Simulation summary

PBEsol ΔSCF on r2SCAN geometries gives a magnesium dopant on a zinc site adjacent to a magnesium dopant on a zinc site in wurtzite ZnO (space group #186) (charge 0, atom: Mg with 4 O at 1.96 Å, part of the defect) (remark: such values missed their lab check, which had only other elements; the frozen core may make Mg's shifts 10 to 20% too large) a core-level Mg 2p binding-energy shift (relative to Mg on Zn's site at charge 0) of 0.01 eV.

PBE0-D3(BJ) predicts that gaseous [Sr(OEt)2]2 has a dipole moment of 9.50 D, a HOMO energy of -5.50 eV, a computed HOMO-LUMO gap of 4.17 eV, a zero-point energy of 724.2 kJ/mol, a standard entropy at 298 K of 704 J/(mol K) and a harmonic wavenumber of the strongest infrared band of 1174 cm-1.

LC-ωPBE-D3(BJ)/SMD//B3LYP-D4 predicts that the aqueous reaction SiF₃-NH₂ + F⁻ (Si–N cleavage, SiN_x cluster model) (extra explicit waters: 3, etchant: 1 M, mechanism: associative) (remark: this method missed its lab check) has a Gibbs energy of the reactant complex relative to the separated reactants (25 °C) of 43.7 kJ/mol, a Gibbs energy of the first intermediate relative to the separated reactants (adduct, 25 °C) of -21.6 kJ/mol, a Gibbs energy of the second transition state relative to the separated reactants (Si-O forms, 25 °C) of 20.8 kJ/mol, a Gibbs energy of the second intermediate relative to the separated reactants (adduct, 25 °C) of 16.1 kJ/mol, a Gibbs energy of the third intermediate relative to the separated reactants (adduct, 25 °C) of -69.3 kJ/mol and a Gibbs energy of the fourth transition state relative to the separated reactants (Si-N breaks, 25 °C) of -25.1 kJ/mol.

LAK on r2SCAN geometries gives Ga-doped ZnO (P63mc, 6.25% of Zn sites substituted, 2.6×10²¹ cm⁻³) (regularly spaced neutral dopants, constrained to the pristine r2SCAN cell, no SO coupling) (remark: the same calculation in HSE06 missed its lab check) an optical effective mass along c (undoped host with as many electrons in rigid bands) of 0.567 m_e and an optical effective mass perpendicular to c (undoped host with as many electrons in rigid bands) of 0.586 m_e.